Calculated properties

With PBEsol, we obtain for orthorhombic Pd₂InAl₃ [Fmm2] (+2% biaxial strain in the (100) plane) a first-shell Pd bond distance (max.) of 2.795 angstrom and a strain component in the direction normal to (100) of -1.593 %.
With LDA, we obtain for NbMoO5 [I4mm] an electronic density of states near the Fermi level (within about 0.2 eV) of 0.280 states/eV per atom.
With PBE, we obtain for antiperovskite MgCCo₃ (spins ferromagnetic) a net spin moment of 0.22 Bohr magnetons per atom.
With MACE-MPA-0 (machine-learned potential), we obtain for trigonal AuCuSn₂ [P3̄m1] (+1% biaxial strain in the (0001) plane) an average volume per atom of 21.9 Å³ per atom.
Calculations on trigonal WMo₃S₆Se₂ [P3m1] (+3% biaxial strain in the (0001) plane, other dimensions held) with GFN1-xTB (tight binding) (remark: doubtful: it relaxed to a cell whose proportions differ from the given one's by over 8%) yield a calculated energy gap of 0.00 eV.
Calculations on rhombohedral Ge₂BiSbSe₅ [R3m] (+1% biaxial strain in the (0001) plane) with rev-vdW-DF2 yield a strain component in the direction normal to (0001) of -0.920 %.
With LDA, we obtain for 1T-TiSSe [P3m1] an average volume per atom of 18.5 Å³ per atom.
Calculations on Li2SrGeS4 [I-42m] (-0.8% biaxial strain in the (001) plane) with LDA yield a harmonic average of the effective mass of holes over crystal directions of 0.741 m0, a total energy per atom referenced to zero strain of 0.856 meV/atom and a ⟨σ∥⟩ (tension positive) of -0.799 GPa.